DFT results

chromium titanium tungsten nitride Cr₂TiW₂N₅ (P3m1), ordering with P3m1 symmetry, 10% of pairs unlike; PBEsol; volume: 9.2 Å³ per atom
yttrium ruthenium tin germanide Y₃RuSn₃Ge₂ (P6̄2m); PET-OMat-S (machine-learned potential); volume: 22.7 Å³ per atom
Ti₂MoNi intermetallic (Fm3̄m); PET-OMat-S (machine-learned potential); volume: 14.5 Å³ per atom
PdAu6Al (P4/mmm); PBEsol; volume: 16.3 Å³ per atom